DFT results

a search for surface states (r2SCAN) predicts that Zn$_5$BeGa$_2$Al$_{10}$O$_{24}$ (No. 5) (remark: may differ on a face or cut of like energy) has a surface band gap (semilocal DFT) of 4.06 eV. r2SCAN+U+rVV10 gives CuTaO4 (Imma) a D$_{calc}$ of 8.26 g/cc and a decomposition energy (negative if stable) of 136 meV/atom.